DFT results

Formula & Symmetry & Case & Theory & Remark & Result \\
\hline
Ag2HgSiS4 & Pmn21 & F_S, 2a site at x = 0, y = 0.39, z = 0.87, growth conditions giving the lowest defect formation energy & r2SCAN with HSE06 band edges & - & formation energy at the VBM for charge state +1 -0.14 eV; formation energy at the VBM for charge state 0 1.19 eV; formation energy at the VBM for charge state -1 1.93 eV \\
Cu2ZnGeTe3S & Cm & vanadium on the zinc site, growth conditions giving the lowest defect formation energy & r2SCAN+rVV10 with HSE06 band edges & - & formation energy at the VBM for charge state +1 0.94 eV; formation energy at the VBM for charge state 0 1.21 eV; formation energy at the VBM for charge state -1 2.22 eV \\
Cd4TeSe3 & R3m & Se_Te, growth conditions giving the lowest defect formation energy & r2SCAN+rVV10 with HSE06 band edges & Its formation energy is below zero at every Fermi level, so either the crystal takes up this defect in bulk, or a competing phase that would limit it isn't listed & formation energy at the VBM for charge state +1 0.34 eV; formation energy at the VBM for charge state 0 -0.13 eV \\
RbTi2Br9 & P2/c & Se on Br's site, site 2f at 0.5 0.46 0.25, in equilibrium with the phases into which the crystal would decompose & r2SCAN+rVV10 with HSE06 band edges & - & formation energy at the VBM for charge state +1 0.34 eV; formation energy at the VBM for charge state 0 1.25 eV; formation energy at the VBM for charge state -1 2.87 eV \\